With HSE06 ΔSCF on r2SCAN geometries, we obtain for a hydroxyl's O at interstitial H (charge +1) in non-crystalline In$_{2}$O$_{3}$ (remark: a learned potential made the glass; some sites aren't minima in HSE06; some sites include a lasting rearrangement of the glass) a scatter (1σ) of the core-level O 1s binding-energy shift (over 29 sites) of 0.38 eV. Calculations on the oxygen vacancy with added NH near the interface of monoclinic HfO$_{2}$(001) on amorphous SiO$_{2}$ (within monoclinic HfO$_{2}$, 0.7 Å away from interface no. 1) with HSE06 (remark: one site in one model; shallow levels aren't counted; the passivant doesn't stay bonded at the defect; the defect moves or rebonds away from this site; includes a wider rearrangement of the stack; a more oxidized form may be more stable) yield a stable charge with the Fermi level at the VBM of monoclinic HfO2 of 6 e and a stable charge with the Fermi level at the CBM of monoclinic HfO2 of -2 e.